First-principles data

monoclinic Ta5Cu [No. 12] was studied in r2SCAN meta-GGA, where its field gradient Vzz (Cu) equals -1.48 ×10²¹ V/m², its field gradient's asymmetry (Cu) equals 0.44, its quadrupole coupling size (Cu) equals 7.85 MHz and its highest NQR line (Cu) equals 4.05 MHz.

Within r2SCAN meta-GGA, tetragonal Zr10NiSnSb4 [No. 97] is found to have a mean Bader basin volume (Zr) of 17.7 Å³, a mean Bader basin volume (Ni) of 20.3 Å³, a mean Bader basin volume (Sn) of 26.4 Å³ and a mean Bader basin volume (Sb) of 30.4 Å³.

Mg13Al14 [Im-3m] was studied in r2SCAN meta-GGA, where its elastic constant (C11) equals 55.0 GPa, its elastic constant (C12) equals 55.1 GPa and its elastic constant (C44) equals 48.0 GPa.

Within r2SCAN meta-GGA, tetragonal ZrTiCu [No. 107] is found to have a mean Bader charge (Zr) of 0.44 e, a mean Bader charge (Ti) of 0.82 e and a mean Bader charge (Cu) of -1.27 e.

Within r2SCAN meta-GGA, cubic Mn2AuS4 [No. 227] is found to have a reflectance (450 nm) of 33 %, a reflectance (550 nm) of 38 %, a reflectance (633 nm) of 32 % and a reflectance (650 nm) of 32 %.

Within HSE06 hybrid DFT, rhombohedral CsLaIn2Br6 [No. 146] is found to have a calculated least direct gap of 4.03 eV and a calculated band gap with spin-orbit coupling of 3.72 eV.

monoclinic Ca8CuGa2 [No. 12] was studied in r2SCAN meta-GGA, where its unscreened plasma energy of free electrons equals 1.85 eV, its least unscreened plasma energy over polarisations equals 1.54 eV, its lowest plasmon equals 10.28 eV, its plasmonic quality −ε1/ε2 at 633 nm equals 0.44, its sunlight absorbed by an opaque piece equals 42 % and its daylight through a 10 nm film equals 37 %.

L10 TiGa was studied in r2SCAN meta-GGA, where its absorption of a small sphere in water (400 to 700 nm) equals 14 μm²/μm³ and its absorption of a small sphere in water (700 to 1350 nm) equals 6.5 μm²/μm³.